DFT results

When the aqueous conversion of [Ce(SO4)2(OH)(H2O)3]⁻ (distorted dodecahedral, singlet, ligand bound by 4 sulfuryl O) to [Ce(SO4)2(OH)(H2O)3]⁻ (pentagonal bipyramidal, singlet, ligand bound by 3 sulfuryl O) (ligand, in any protonation state: sulfate) is calculated with LC-ωPBE-D3(BJ)/SMD//B3LYP-D4 with no outer waters (remark: not checked against measurements), the standard Gibbs free energy change at 25 °C is 7.2 kJ mol⁻¹.